DFT results

| formula | symmetry | case | functional | remark | stable dopant charge state q (the only one) [e] |
|---|---|---|---|---|---|
| rhombohedral Sb2Te3 | R-3m | Ir on Sb's site | r2SCAN+rVV10 with HSE06 band edges | this method missed its lab check | 0.00 |